Calculated properties

crystal  symmetry  system  functional  remark  result
In6GaP4As3  Cm  neutral H interstitial, 28-atom cell, from the pure elements  r2SCAN meta-GGA  -  formation energy 1.45 eV
RbErO2  R-3m  (11-20) surface, 6.9 Å film  MACE-MPA-0+D3(BJ) (machine-learned potential)  -  surface energy 1.06 J/m2
trigonal Zr₂Ge  P31m  neutral missing Zr atom (11-fold site), 27-atom supercell  MS0  -  density of states within about 0.4 eV of the Fermi level 0.768 states/eV per atom
monoclinic TaPtSe₃Te  Cm  isolated sheet, thickness of 4 layers  rev-vdW-DF2  doubtful  work function 4.37 eV
trigonal NbMoSeTe₃  P3m1  -  rVV10  -  density of states within about 0.4 eV of the Fermi level 0.535 states/eV per atom; spin polarisation near the Fermi level -5.35 %; largest spin moment on one atom 0.352 μB
SrVZnF6  P312  (11-20) surface, 8.1 Å film  HSE06 hybrid DFT  -  largest spin moment on one atom 2.443 μB
rhombohedral CaMgSc₄O₈  R3m  neutral missing Sc atom (6-fold site), 28-atom supercell  DFT-LDA  -  net spin moment of the cell 3.001 μB; largest spin moment on one atom 0.592 μB
hexagonal ZrOsAs  P6̄2m  (101̄0) facet, 17.0 Å thin film  DFT (PBEsol)  -  surface energy 2.31 J/m2
Na2UI6  R-3  -  PET-OMat-S+D3(BJ) (machine-learned potential)  -  volume 38.6 Å³/atom
monoclinic Ag₂HgSiSeTe₃  Cm  (010) facet, 8.8 Å thin film  DFT (PBEsol)  -  surface energy 0.32 J/m2
tetragonal SrSc₄Zn₅  P4/mmm  -  SevenNet-0 (machine-learned potential)  -  formation energy -0.32 eV/atom
tetragonal Mg₃Y₂Sc  P4/mmm  -  r2SCAN meta-GGA  -  density of states within about 0.2 eV of the Fermi level 1.117 states/eV per atom